Computed values

Calculations on the point defect P_{O} (next to 2 Ir and 1 Ru) in RuIrO4 (space group Cmmm, orthorhombic) (1-in-16 doping, with -1.5% equibiaxial strain parallel to (100), a {110} plane of the underlying tetragonal lattice) with SevenNet-l3i5 (machine-learned potential) yield a ΔE_sub of 2.5 eV.
With DFT-r2SCAN, we obtain for CeHf3O8 (space group Pm-3m, cubic) (remark: doubtful: it includes the strain energy of another functional's geometry) a mixing enthalpy with respect to Fm-3m CeO2 and Fm-3m HfO2 of 51.86 meV atom⁻¹.
Calculations on the (010) surface plane of HfTiO4 (hafnium titanate) (space group P2_1/m, monoclinic) (3.6 Å thick layer) with DFT-PBE yield a CBM depth below vacuum of 4.0 eV.
Calculations on the zincblende beryllium telluride (110) surface (9.9 Å thick layer) with LAK (remark: doubtful: it includes the strain energy of another functional's geometry) yield a surface energy of 0.4 J m⁻².
With PBE+rVV10L, we obtain for NaLi3Sb2Nb2O12 (space group R3, rhombohedral) (remark: doubtful: it includes the strain energy of another functional's geometry) an E_f of -2.2 eV atom⁻¹.
Calculations on a neutral O interstitial in wurtzite BeO (space group P63mc) (under +2.4% of biaxial strain in the (0001) plane, 36-atom cell, Be-rich) with DFT-r2SCAN (remark: doubtful: it includes the strain energy of another functional's geometry) yield a defect formation energy of 9.0 eV.
With DFT-PBE, we obtain for the neutral point defect V_{K} in K2TiF6 (potassium fluorotitanate) (space group P-3, trigonal) (supercell of 27 atoms) a net spin magnetic moment per cell of 1 μ_B and a max. atomic spin moment ms of 0.069 μ_B.
With DFT (LDA), we obtain for the neutral point defect V_{La} (site 1 of 7) in La7RuPdTe2 (space group Cm, monoclinic) (supercell of 33 atoms) (remark: doubtful: the average over energy may be far from the value at the Fermi level itself, and can even change the other way) a near-Fermi-level density of states (DOS, window half-width ≈ 0.4 eV) of 1.046 states/eV per atom.